First-principles data

| Formula | Method | Remark | log10 of the rate per molecule in s⁻¹ at a co-reactant partial pressure of 100 Pa and 200 °C | log10 of the rate per molecule in s⁻¹ at a co-reactant partial pressure of 100 Pa and 300 °C | log10 of the rate per molecule in s⁻¹ at a co-reactant partial pressure of 100 Pa and 400 °C |
|---|---|---|---|---|---|
| the gas-phase reaction Se(SiMe3)2 + H2O → Se(SiMe3)(OH) + SiHMe3 | transition-state theory on r²SCAN-D4//PBE0-D3(BJ) | not checked against measurements; the barrier from the reactants' complex may be much higher | -37.0 | -30.0 | -25.0 |
| the gas-phase reaction AsEt3 + H2O → AsEt2(OH) + C2H6 | transition-state theory on PBE0-D3(BJ) | not checked against measurements; the barrier from the reactants' complex may be much higher | -25.0 | -20.1 | -16.6 |
| gas-phase reaction Zr(NMe2)4 + NH3 → Zr(NH2)(NMe2)3 + HNMe2 | transition-state theory on CCSD(T)//PBE0-D3(BJ) | not checked against measurements; the saddle lies below the separated products; the barrier from the reactants' complex may be much higher | 0.4 | 0.7 | 1.0 |
| gas-phase reaction MoOF4 + H2 → Mo(O)HF3 + HF | transition-state theory on PBE0-D3(BJ) | not checked against measurements | -13.0 | -10.0 | -7.9 |